| crystal | case | method | nearest-neighbor Ag-Mo distance (shortest) [Å] | Bader charge on the silver solute [e] | increase in normal expansion over the pure, solute-free grain boundary [Å] |
|---|---|---|---|---|---|
| Ag at the Σ7(321)[-111] symmetric tilt GB in bcc Mo | taking the place of molybdenum atoms, 1.08 solute atoms per square nanometre | DFT-r2SCAN | 2.77 | -0.47 | 0.02 |